Calculated properties

HSE predicts that an atomically thin sheet of Ga6 S1 Se3 Te2 (remark: doubtful: it includes the strain energy of another functional's geometry) has an E_mix (reference: Ga3TeSe2 and Ga3TeS2 sheets of the same type) of 0.918 meV atom⁻¹.
GGA-PBEsol gives phosphorus substituting for oxygen (next to 3 Mg and 3 Zn) in monoclinic Mg1 O2 Zn1 (C2/m, no. 12) (1 of 16 replaced) a substitution energy E_sub of 7.01 eV.